DFT results

GaS (R-3m) by r²SCAN+rVV10 → electron mass (in the ab plane) 0.56 m_e, electron mass (along c) 0.45 m_e
C4H5N3 (C2/c) by r²SCAN+rVV10 → electron mass (along b) 2.2 m_e, electron mass (at 13° from the normal to the bc plane) 4.4 m_e, electron mass (at 13° from c) 8.7 m_e
Li3TaO4 (P2/c) by DFT (r2SCAN) → electron mass (at 19° from the normal to the ab plane) 1.2 m_e, electron mass (along b) 1.5 m_e, electron mass (at 19° from a) 2.6 m_e
Cs2SnF4 (Cmcm) by DFT (r2SCAN) → electron mass (along c) 0.24 m_e, electron mass (along b) 4.7 m_e, electron mass (along a) 6.8 m_e
Ca2FeWO6 (P1) by r²SCAN+U → electron mass (at 3° from c) 1.6 m_e, electron mass (at 13° from a) 7.0 m_e, electron mass (at 13° from the normal to the ac plane) 18 m_e
Ca2SbAt (R-3m) by r²SCAN+rVV10 → electron mass (in the ab plane) 0.41 m_e, electron mass (along c) 0.47 m_e
TlScGeBr6 (P312) by r²SCAN+rVV10 → electron mass (in the ab plane) 10 m_e, electron mass (along c) 4.3 m_e
Na4Rh3IrS8 (R-3m) by DFT (r2SCAN) → electron mass (in the ab plane) 0.40 m_e, electron mass (along c) 0.73 m_e
Cu2NpBr6 (P2_1/c) by r²SCAN+rVV10 → electron mass (along b) 16 m_e
C12H14CdCl4N2 (P21/c) by r²SCAN+rVV10 → electron mass (along c) 5.2 m_e, electron mass (along b) 6.3 m_e
Tl2SrSnCl6 (R3) by r²SCAN+rVV10 → electron mass (in the ab plane) 3.1 m_e, electron mass (along c) 0.69 m_e
Sr2ZnIrO6 (P-1) by DFT (r2SCAN) → electron mass (at 7° from b) 1.4 m_e, electron mass (at 7° from a) 1.4 m_e, electron mass (normal to the ab plane) 24 m_e
La3ScO6 (Cmc2_1) by DFT (r2SCAN) → electron mass (along a) 0.95 m_e, electron mass (along b) 1.4 m_e, electron mass (along c) 2.2 m_e
CuScSnTe3 (P2_1/m) by r²SCAN+rVV10 → electron mass (at 3° from c) 0.15 m_e, electron mass (along b) 0.61 m_e, electron mass (at 3° from the normal to the bc plane) 1.9 m_e
Ba2ThS4 (Pbam) by r²SCAN+rVV10 → electron mass (along c) 0.55 m_e, electron mass (along a) 0.78 m_e, electron mass (along b) 1.0 m_e
YPO4 (Cmcm) by DFT (r2SCAN) → electron mass (along c) 1.4 m_e, electron mass (along a) 2.0 m_e, electron mass (along b) 13 m_e